First-principles data

compound; space group; case; method; remark; result
non-crystalline Si4O5N2; -; one H2 molecule, at one cell's bottleneck, in a ring of 7 Si, 4 N and 3 O atoms, centred 2.22 Å from the nearest atom of the undisturbed glass, closest contact H to O 2.25 Å; r2SCAN+rVV10; a learned potential made the glass; "length of the hop over the barrier 3.4 Å; largest net move of an atom of the glass in the hop over the barrier 0.2 Å; barrier of that single hop from its shallower side (at coarser settings) 0.02 eV; barrier of that single hop from its deeper side (at coarser settings) 0.31 eV"
amorphous In-Ga oxide (In:Ga = 1:2); -; O atom (bonded to 2 In and 1 Ga at 1.82 to 2.17 Å), defect-free, quenched sample 3; HSE06 on r2SCAN geometries; "such values missed their lab check; a learned potential made the glass"; quadrupole coupling C_Q of ¹⁷O 4.61 MHz
β-Si3N4(0001) with 6.0 NH2 and 6.0 NH per nm²; -; reaction N-H* + Sn(iPr)(NMe2)3 → N-Sn(iPr)(NMe2)2* + HNMe2 (first ligand exchange), 1.50 nm² cell; rev-vdW-DF2//r2SCAN+rVV10; "not checked against measurements; includes a rearrangement after desorption"; desorption energy of the gaseous product -0.46 eV
amorphous SiO2 with 2.1 OSiMe3 and 2.1 OH per nm²; -; "F atom (bonded to Mo; one of 6 alike) of intact adsorbed MoF6, coverage 0.69 per nm²"; r2SCAN ΔSCF on r2SCAN+rVV10 geometries; "its lab check passed, but had no case like this; one small patch, and a learned potential made the glass; the surface is metastable, as it has a lower form; at best metastable, as a reacted form is lower; less sure, as electrons probably drifted into a level that the hole pulls down"; core-level F 1s binding energy (from the vacuum level of the adsorbate-free surface, calibrated to one measured line) 690.89 eV
interstitial hydrogen in amorphous SnO2; -; 156-atom sample no. 3, Fermi level at the conduction band minimum, against ½H2; r²SCAN; "a learned potential made the glass; the activation energy is too high, to judge by measurements on In-Ga-Zn oxides"; lowest formation energy plus long-range migration barrier (charge +1) -0.70 eV
cubic TiC; #225; P at an interstitial site (P_i), most stable site, P takes a site of C and pushes that atom out, P next to 1 C and 6 Ti, host C displaced off the lattice sites; r²SCAN; -; "shortest P-C distance 1.88 Å; shortest P-Ti distance 2.33 Å; distance of P from the nearest ideal C site (a vacated one) 0.10 Å"
reaction Rh(acac)(cod)* → Rh(CH3C(O)CHC(CH2)O)(cod)* + H* on Rh(211) precovered with 7.9 NH per nm²; -; 1.78 nm² cell, acac: acetylacetonate, cod: 1,5-cyclooctadiene; RPBE//rev-vdW-DF2; any barrier to entering the layer is left out; energy of the transition state relative to the gas-phase reactant 1.84 eV
aqueous Zr–O cleavage reaction between NH2OH (reacting at its O site) and Zr(OH)3-OZr(OH)3 (a molecular model of ZrO2); -; 3 further explicit waters, etchant at 1 mol/L, a path on which the metal first binds the new group; r2SCAN-D4/SMD//B3LYP-D4; "this method missed its lab check; the change with temperature is unreliable; the metal has fewer neighbors than in many solids, so may react far more easily than its film; the metal may hold too few waters; ωB97M-V's barriers on metals are below measured ones; forms with a further bridge, which can be much lower, were left out"; log10 of the Eyring rate per bond in s⁻¹ (80 °C, 1 mol/L of etchant) 5.7
clean a-Al2O3 slab; -; Cl atom (bonded to Al of the surface) of reacted BCl3 (split into BCl2 (on Al and O) and Cl (on Al)), coverage 0.90 per nm²; r2SCAN ΔSCF on r2SCAN+rVV10 geometries; "its lab check passed, but had no case like this; one small patch, and a learned potential made the glass; other products may be lower"; core-level Cl 2p3/2 binding energy (from the vacuum level of the adsorbate-free surface, calibrated to one measured line) 204.30 eV
the gas-phase dissociative ionization e⁻ + La(NH2)(NEtMe)2 → La(NEtMe)2⁺ (rearranged) + NH2 + 2 e⁻; -; -; B2GP-PLYP-D3(BJ)//ωB97X-D3(BJ); not checked against measurements; thermochemical threshold energy at 0 K 8.41 eV
zinc on the hafnium site near the interface of a-HfO2 on a-InGaZnO4; -; 0.5 Å into the amorphous HfO2 from interface 2, at a site bonded to 8 O; TASK; "one site in one model; involves a charge at which the stack's own anions bond to each other; not converged with the cell's size; the same calculation in HSE06 missed its lab check"; effective correlation energy U (charge -1) -0.10 eV
F-covered GaN(0001) having three F atoms for each four uppermost Ga; -; reaction Ga(OCH3)2* + F* + Si(CH3)3(OCH3)(g) → Ga(OCH3)3* + SiF(CH3)3(g) at a top Ga atom (originally bonded to 3 N and 3 F), 1.40 nm² cell; ωB97M-V//r2SCAN+rVV10; "not checked against measurements; a state may be metastable; the polar slab has an unscreened field"; reaction energy of the ligand's uptake -0.55 eV